DFT results

Formula  Theory  Calculated least direct gap [eV]  Calculated band gap with spin-orbit coupling [eV]
half-Heusler LiInGe  HSE06 hybrid DFT  0.12  0.00